Computed values

When a neutral germanium-site vacancy in Ti₄Co₇Ge₆ in Im3̄m (cell size N_atoms = 34) is calculated with r²SCAN, the near-Fermi-level density of states (DOS, window half-width ≈ 0.4 eV) is 0.606 states/eV per atom.
When Mg₂LaZn₂ in I4/mmm is calculated with GGA-PBEsol, the mean atomic volume is 22 A^3/atom.
When a neutral In vacancy in Mg4Ag3In in P4/mmm (64-atom cell, from the pure elements) is calculated with PET-MAD-S 1.6 (machine-learned potential), the ΔE_f is 0.6 eV.
When carbon-site chlorine (next to 4 Hf, 1 Nb and 1 Ta) in Hf₂TaNbC₄ in I4/mmm (on 1 of 16 sublattice sites) is calculated with r²SCAN, the lattice constant a is 4.595 Å, the lattice parameter c is 9.168 Å, the mean dopant-site bond length (CN = 6) is 2.496 Å and the relative variation of the volume per atom is 2.824 %.
When the (100) facet of SrPd₂Si₂ in I4/mmm (10.7 Å thin film) is calculated with HSE (remark: doubtful: it includes the strain energy of another functional's geometry), the E_surf is 1.0 J/m^2.
We ran r²SCAN on the (110) facet of Rb₄HfTe₄ in I4̄2m (10.5 Å thin film) and found that its theoretical lowest direct bandgap is 2.704 eV.
When a neutral N vacancy in Mn2RuZnN in P4/mmm (40-atom cell, from the pure elements) is calculated with HSE (remark: doubtful: it includes the strain energy of another functional's geometry), the ΔE_f is 0.1 eV.
When a neutral oxygen-site vacancy in cubic quadruple perovskite LaMn₇O₁₂ (cell size N_atoms = 40) is calculated with r²SCAN+rVV10, the near-Fermi-level density of states (DOS, window half-width ≈ 0.4 eV) is 0.180 states/eV per atom, the spin polarisation near the Fermi level is 81.77 %, the cell spin magnetic moment is 56 Bohr magnetons and the maximum site-projected spin moment is 3.940 Bohr magnetons.